Calculated properties

Q: What does hybrid DFT (HSE06) give for Fr2KDyCl6 in Fm-3m, cubic (remark: 4f levels left out)?
A: The computed smallest direct band-gap energy E_g,dir is 6.39 eV, the computed E_gap with SO coupling is 6.36 eV and the computed spin-orbit-corrected direct band-gap energy is 6.36 eV.